DFT results

At the SCAN level, 6H-SiC in P63mc shows an onset of strong absorption (10 per μm) of 5.052 eV, a reflectance at 589 nm of 20.48 %, a refractive index at 589 nm of 2.653, an extinction coefficient at 589 nm of 0.000, a refractive index at 193 nm of 3.969 and an extinction coefficient at 193 nm of 1.232. Experiment gives it a refractive index of 2.7 (6H). At the HSE12 level, Sn₄B₂TeSe in P6̄m2, No. 187 shows a density of states within about 0.2 eV of the Fermi level of 0.280 states/eV per atom. According to MS-B86bl, chalcopyrite MgSiP2 in I-42d (-1.5% uniaxial strain along [110]) has a mean electron mass of 0.35 m_e. At the MS0 level, Mo₆InSi in P4/mmm, No. 123 shows a density of states within about 0.2 eV of the Fermi level of 0.815 states/eV per atom. At the HSE06 level, Ge₄SO₇ in R3, No. 146 (remark: doubtful: it includes the strain energy of another functional's geometry) shows an energy of formation of -1.1 eV/atom. At the PBEsol level, Sc₄ZrO in C2/c, No. 15 shows an energy of formation of -1.0 eV/atom. According to PBEsol, SrMnP in P4/nmm, No. 129 (at 1.5 GPa) has a change in volume of -3.375 %. According to DD-RSH-CAM, SrNiSO6 in P312 has a calculated band gap of 3.9 eV. According to r²SCAN, PbSn2S3 in P-3m1 has a density of 5.929 g/cm³, a mean distance to the nearest neighbour of 2.921 Å, a lattice constant a of 4.148 Å, a lattice constant c of 10.16 Å and a mean distance from the S site to its 6 nearest neighbours of 2.934 Å. At the rMS-RPBEl level, FeCo₂Cd in P4/mmm, No. 123 shows a net moment of 1.5 μB/atom. At the LC-ωPBE level, Rb₄HfS₄ in I4̄2m, No. 121 shows a calculated band gap of 8.1 eV. According to LDA, Mg₆S₅Se in C2/m, No. 12 has a calculated band gap of 2.4 eV.